## bulk MgCl2 (space group R-3m), etch reaction MgCl2(s) + PMe3(g) → MgCl2(PMe3)(g)
ωB97M-V//r²SCAN+rVV10 results
remark: only r2SCAN+rVV10 has a lab check's verdict
ΔE_overall per atom removed: 1.61 eV